compound, space group, method, V/N [Å³/atom]
yttrium indium tungsten nitride YInW2N6, "C2/c, No. 15", DFT (r2SCAN), 15.3